Computed values

Compound, Space group, Case, Method, Remark, Result
Cd3HgZnS5, R3m, "(11-20) surface, 6.1 Å film", r²SCAN, -, surface energy γ 0.4 J/m²
ZrIn2, "I4_1/amd, tetragonal", "(001) slab, 6.8 Å thick film", r2SCAN+SOC, doubtful, D(E) averaged from about 0.2 eV below to about 0.2 eV above EF 0.473 states/eV per atom
ordered Rb0.5K0.5Cl, "Fm-3m, cubic", -, PBEsol, -, CBM effective mass 0.37 m0
WRhPtNi, "I-4m2, tetragonal", -, PBEsol, without LO-TO splitting, highest-frequency Γ mode without LO–TO splitting 231 cm^-1
LaRh4Hg, "F-43m, cubic", -, PBEsol, -, calculated band gap 0.0 eV
SnGeTe2, C2, -, HSE06, -, calculated largest energy gap near the Fermi level 0.425 eV; calculated gap between the highest occupied and lowest unoccupied levels 0.425 eV
Tl2O2ClBr, Pmm2, -, rVV10, -, CBM effective mass 0.16 m0
CaCu2Al, "R3m, rhombohedral", -, PBEsol, -, atomic volume 19 Å³ per atom
AgCu2PS4, I-42m, "Cd substituting for Cu, 1 in 8", PBEsol, -, energy of substitution 1.0 eV
RbNiInCl6, P312, "(11-20) surface, 6.3 Å film", r2SCAN+rVV10, -, largest local magnetic moment (spin contribution) 1.623 μ_B
Nb2Co3Al, "P6_3/mmc, hexagonal", "(10-10) slab, 8.4 Å thick film", HSEsol, -, calculated band gap 0.0 eV
CaLaAgTe3, "Cmcm, orthorhombic", -, r²SCAN, -, θD from elastic constants 156.0 K
Fe13Si3, "Pm-3m, cubic", -, HISS, -, D(E) averaged from about 0.4 eV below to about 0.4 eV above EF 0.256 states/eV per atom; spin polarization near the Fermi level -13.71 %; largest local magnetic moment (spin contribution) 3.203 μ_B
IrPt2B2, "C2/m, monoclinic", "(100) slab, 12.1 Å thick film", HSE06, -, work function 5.3 eV
PdAu6Al, "Fmmm, orthorhombic", -, PBEsol, -, atomic volume 16 Å³ per atom
Yb2PdIr3, "R-3m, rhombohedral", -, r2SCAN-L, -, ΔEf -0.7 eV/atom
Au5SiSb, "P4/mmm, tetragonal", "neutral point defect Au_{Si}, 28-atom host supercell, chemical potentials taken from the elemental phases", PBEsol, -, ΔEf 0.8 eV
ScTiP, "P4/nmm, tetragonal", "(001) slab, 14.1 Å thick film", HSE06, doubtful: it includes the strain energy of another functional's geometry, surface energy γ 1.3 J/m²
LaNiSb, "P6_3/mmc, hexagonal", "point defect Bi_{Sb}, site fraction 1/8", PBEsol, -, D(E) averaged from about 0.4 eV below to about 0.4 eV above EF 0.591 states/eV per atom
Au3In2Sn, "P2_1/m, monoclinic", "(010) slab, 7.7 Å thick film", rev-vdW-DF2, -, work function 4.2 eV
PbCd5Se6, "R3, rhombohedral", "point defect S_{Se} (site 2 of 4), site fraction 1/24", PBEsol, -, energy of substitution 0.0 eV
MnIrCoPb, "Imm2, orthorhombic", -, PBEsol, -, magnetic moment per atom 1.3 μB per atom
MnTe2, "Pa-3, cubic", "(001) slab, 12.6 Å thick film", PBEsol, -, surface energy γ 0.6 J/m²
BaCaGeS4, P21/m, "neutral Ca vacancy, 56-atom cell", PBEsol, -, calculated largest energy gap near the Fermi level 2.267 eV; calculated gap between the highest occupied and lowest unoccupied levels 0.000 eV
K2AuI3Br2, "P-1, triclinic", -, vdW-DF-cx, doubtful: it includes the strain energy of another functional's geometry, ΔEf -1.2 eV/atom
Fe7Co, "I4/mmm, tetragonal", "(100) slab, 4.0 Å thick film", r²SCAN, -, mean nearest-neighbor separation 2.393 angstrom; height difference between the highest and lowest nuclei in the film 2.280 angstrom; shortest interatomic distance d_min 2.322 angstrom
Ga4BAs3Sb2, R3m, "neutral As vacancy (site 1 of 3), 40-atom cell", HSE06, doubtful, total magnetization of the cell 0.500 μ_B; largest local magnetic moment (spin contribution) 0.122 μ_B
Pt5Cu3, R-3m, -, vdW-DF2, -, D(E) averaged from about 0.4 eV below to about 0.4 eV above EF 0.704 states/eV per atom
MgNi2P2, "I4/mmm, tetragonal", "(100) slab, 5.7 Å thick film", LDA, -, work function 4.7 eV
GaAlSe3, -, "neutral point defect Vac_{Se} (next to 2 Al and 1 Ga) in a sheet, cell size N_atoms = 60", HSE06, -, calculated largest energy gap near the Fermi level 2.188 eV; calculated gap between the highest occupied and lowest unoccupied levels 2.188 eV
InGa7Te3Se5, "P3m1, trigonal", -, r2SCAN+D3(BJ), -, lattice parameter along the a axis 3.905 angstrom; length of lattice vector c 33.00 angstrom
Ti2Pt, "I4/mmm, tetragonal", -, PBEsol, -, C13 137.1 GPa; C33 235.7 GPa; C44 104.1 GPa; polycrystalline Poisson's ratio ν (Hill average) 0.305; longitudinal acoustic velocity (polycrystalline average) 5.215 km/s; polycrystalline shear wave velocity 2.762 km/s